First-principles data

Within HSE, the (11-20) facet of Sn2Ni2Cu3Ag (No. 166) (thickness t = 6.4 Å) is found to have a work function Φ of 4.6 eV.